Simulation summary

[r2SCAN] O-substituted InN (P63mc, N-site dopant fraction 2.78%, dopant density 8.9×10²⁰ cm⁻³), periodic array of neutral dopants, at the undoped r2SCAN lattice, no spin-orbit coupling (remark: the same calculation in HSE06 missed its lab check): Fermi level above the valence band edge = 1.581 eV, rise of the absorption edge = 1.672 eV, optical effective mass of the electrons = 0.431 m_e, unscreened plasma energy = 1.69 eV
[r2SCAN] Ga-doped Zn2SnO4 (P4122) with 3.12% of the Zn sites substituted (7.7×10²⁰ cm⁻³), periodic array of neutral dopants, site beside 6 O, at the undoped r2SCAN lattice, site symmetry 2, no spin-orbit coupling (remark: the same calculation in HSE06 missed its lab check; another form is close in energy, and other methods may prefer it): Fermi level above the valence band edge = 2.925 eV, rise of the absorption edge = 0.915 eV, optical effective mass of the electrons = 0.398 m_e, unscreened plasma energy = 1.63 eV
[r2SCAN] Al-doped wurtzite CdS (P6₃mc) with 6.25% of the Cd sites replaced by Al (1.2×10²¹ cm⁻³), periodic array of neutral dopants, at the undoped r2SCAN+rVV10 lattice, no spin-orbit coupling (remark: the same calculation in HSE06 missed its lab check; the Fermi level is uncertain): Fermi level above the valence band edge = 2.892 eV, rise of the absorption edge = 1.462 eV
[r2SCAN] ZnO (P63mc) with Mo on 1.39% of the Zn sites (5.9×10²⁰ cm⁻³), periodic array of neutral dopants, at the undoped r2SCAN lattice, site symmetry 3m, no spin-orbit coupling (remark: the same calculation in HSE06 missed its lab check; the Fermi level is uncertain): Fermi level above the valence band edge = 2.414 eV, rise of the absorption edge = 1.317 eV
[TASK on r2SCAN geometries] Se-doped 3C-SiC (F-43m, 7.6×10²⁰ cm⁻³, 1.56% of C sites substituted), periodic array of neutral dopants, at the undoped r2SCAN lattice, no spin-orbit coupling (remark: the same calculation in HSE06 missed its lab check; the Fermi level is uncertain): Fermi level above the valence band edge = 2.451 eV
[r2SCAN] MgZnO2 (Pmc2₁) with 3.12% Si on the Mg site, 6.6×10²⁰ Si atoms/cm³, ordered alloy, periodic array of neutral dopants, at the undoped r2SCAN lattice, no spin-orbit coupling (remark: the same calculation in HSE06 missed its lab check; the Fermi level is uncertain): Fermi level above the valence band edge = 3.648 eV, rise of the absorption edge = 1.003 eV
[r2SCAN] α-Ga2O3 (R-3c) with a 4.17% Cl fraction on the O sublattice (2.6×10²¹ cm⁻³), periodic array of neutral dopants, at the undoped r2SCAN lattice, no spin-orbit coupling (remark: the same calculation in HSE06 missed its lab check): Fermi level above the valence band edge = 5.326 eV, optical effective mass of the electrons = 0.556 m_e, unscreened plasma energy = 2.54 eV
[LAK on r2SCAN geometries] Si-doped Zn2SnO4 (P4122) with 3.12% of the Zn sites substituted (7.7×10²⁰ cm⁻³), periodic array of neutral dopants, site beside 4 O, at the undoped r2SCAN lattice, site symmetry 2, no spin-orbit coupling (remark: the same calculation in HSE06 missed its lab check; another form is close in energy, and other methods may prefer it): Fermi level above the valence band edge = 3.521 eV, rise of the absorption edge = 1.249 eV, optical effective mass of the electrons = 0.472 m_e, unscreened plasma energy = 2.12 eV
[HSE06 on r2SCAN geometries] InSb (F-43m) with Te on 6.25% of the Sb sites (9.0×10²⁰ cm⁻³), periodic array of neutral dopants, at the undoped r2SCAN+rVV10 lattice, no spin-orbit coupling (remark: this method missed its lab check; the sampled k-points may miss some valleys): Fermi level above the valence band edge = 1.425 eV, rise of the absorption edge = 1.208 eV, optical effective mass of the electrons = 0.204 m_e, unscreened plasma energy = 2.47 eV
[HSE06 on r2SCAN geometries] ZnSe (F-43m) with Br on 6.25% of the Se sites (1.4×10²¹ cm⁻³), periodic array of neutral dopants, at the undoped r2SCAN lattice, no spin-orbit coupling (remark: this method missed its lab check; the sampled k-points may miss some valleys): Fermi level above the valence band edge = 3.750 eV, rise of the absorption edge = 1.522 eV, optical effective mass of the electrons = 0.396 m_e, unscreened plasma energy = 2.19 eV
[r2SCAN] InGaZnO4 (R3m) with La on 11.1% of the Zn sites (1.4×10²¹ cm⁻³), crystal with Ga and Zn in separate layers, periodic array of neutral dopants, at the undoped r2SCAN lattice, no spin-orbit coupling (remark: the same calculation in HSE06 missed its lab check): Fermi level above the valence band edge = 3.264 eV, rise of the absorption edge = 1.527 eV, optical effective mass of the electrons = 0.472 m_e, unscreened plasma energy = 2.00 eV
[LAK on r2SCAN geometries] MgZnO2 (Pmc21) with Ta on 6.25% of the Mg sites (1.3×10²¹ cm⁻³), ordered alloy, periodic array of neutral dopants, at the undoped r2SCAN lattice, site symmetry 1, no spin-orbit coupling (remark: the same calculation in HSE06 missed its lab check; another form is close in energy, and other methods may prefer it): Fermi level above the valence band edge = 4.036 eV, rise of the absorption edge = 1.194 eV, optical effective mass of the electrons = 0.642 m_e, unscreened plasma energy = 1.69 eV
[HSE06 on r2SCAN geometries] C-doped BP (F-43m, 6.7×10²⁰ cm⁻³, 1.56% of B sites substituted), periodic array of neutral dopants, at the undoped r2SCAN lattice, no spin-orbit coupling (remark: this method missed its lab check; the Fermi level is uncertain): Fermi level above the valence band edge = 2.033 eV
[TASK on r2SCAN geometries] MgZnO2 (Pmc2₁) with 3.12% Hf on the Mg site, 6.6×10²⁰ Hf atoms/cm³, ordered alloy, periodic array of neutral dopants, at the undoped r2SCAN lattice, no spin-orbit coupling (remark: the same calculation in HSE06 missed its lab check; the Fermi level is uncertain): Fermi level above the valence band edge = 4.660 eV, rise of the absorption edge = 0.890 eV
[TASK on r2SCAN geometries] Zn2SnO4 (P4122) with Ge on 3.12% of the Zn sites (7.7×10²⁰ cm⁻³), periodic array of neutral dopants, site beside 6 O, at the undoped r2SCAN lattice, site symmetry 2, no spin-orbit coupling (remark: the same calculation in HSE06 missed its lab check; another form is close in energy, and other methods may prefer it; the Fermi level is uncertain): Fermi level above the valence band edge = 4.009 eV, rise of the absorption edge = 1.113 eV
[LAK on r2SCAN geometries] MgZnO2 (Pmc2₁) with 3.12% Ce on the Zn site, 6.6×10²⁰ Ce atoms/cm³, ordered alloy, periodic array of neutral dopants, at the undoped r2SCAN lattice, no spin-orbit coupling (remark: the same calculation in HSE06 missed its lab check): Fermi level above the valence band edge = 3.597 eV, rise of the absorption edge = 0.747 eV, optical effective mass of the electrons = 0.461 m_e, unscreened plasma energy = 1.41 eV